At the r²SCAN+rVV10 level, Ba4W3O12 (R-3m) shows a volume of 13.8 Å³/atom.
At the r²SCAN level, InVW₈ (P4/nmm) shows a largest atomic moment of 1.41 μB, a magnetisation of 0.00 T, a size of the spin polarisation at Fermi level of 0.00 % and a lead of parallel spins over the best other order of -7 meV per magnetic atom.
At the r²SCAN level, the (110) facet of DyO₄U (Fd3̄m) shows a surface energy of 1.14 J/m2.
At the r²SCAN level, OZr₂ (P3̄m1) shows a density of 6.83 g/cm³, an energy above competing phases of 73 meV/atom, a cohesive energy of 6.65 eV/atom and a states at Fermi level of 0.28 per eV per atom.
According to r²SCAN, Al₃Ca (Pm3̄m) has a density of 2.56 g/cm³, an energy above competing phases of 127 meV/atom, a cohesive energy of 3.36 eV/atom and a states at Fermi level of 0.27 per eV per atom.
At the HSE level, O₄SiZn₂ (R3̄) shows a calculated band gap of 4.78 eV. When it is measured, the band gap is 5.4 eV (willemite).
According to r²SCAN+rVV10, Sc2TeSe2 (R-3m) has a volume of 25.8 Å³/atom.
According to r²SCAN, the (112) facet of BiGa₂LaO₆ (Cmc2₁) has a surface energy of 1.16 J/m2.
According to DD-r²SCANH with spin-orbit coupling, wurtzite-derived N₃SbZn₂ has an excess of the least direct gap over the band gap by DD-r2SCANH of 0.00 eV.
At the r²SCAN+U level, Mg₃MnO₄ (I4/mmm) shows a magnetic moment of 0.00 μB/atom.
At the RPBE level, the (0001) facet of N₁₅Zr₁₄ (P3̄m1) (remark: on (0001), O next to Zr, H to N and Zr) shows a barrier to splitting gaseous H2O in RPBE of 0.31 eV and a transition-state energy for splitting H2O in RPBE of 0.31 eV.
At the r²SCAN level, Ge₂Mn₃Sn (P6/mmm) shows a volume of 17.1 Å³/atom.